Computed values

- a single Sn adatom at a close-packed step of V(110): GGA-PBEsol ΔE(terrace → step foot) -0.943 eV
- single Nb atom adsorbed at an A-type, square-microfaceted step of Ru(0001): RPBE ΔE(terrace → step foot) -1.013 eV
- single Ti atom adsorbed at an A-type, square-microfaceted step of Rh(111): r2SCAN+rVV10 (remark: the slab's magnetism may be an artefact) ΔE(terrace → step foot) -0.896 eV
- single Au atom adsorbed at an A-type, square-microfaceted step of Ir(111): GGA-PBEsol ΔE(terrace → step foot) -0.913 eV
- stepped Ag(100) surface with a single Ru adatom at a close-packed step: RPBE (remark: the adatom is metastable, as it's lower once it enters or rearranges the surface) ΔE(terrace → step foot) -0.364 eV
- a single Ta adatom at an A step (with a square microfacet) of Ti(0001): RPBE (remark: the adatom is metastable, as it's lower once it enters or rearranges the surface) ΔE(terrace → step foot) -0.951 eV